Simulation summary

At the PET-OMat-S (machine-learned potential) level, the neutral Au_Ag defect in L12 Au₃Ag [Pm3̄m, cubic] (supercell of 32 atoms, under silver-rich conditions) shows an E_form of 0.30 eV.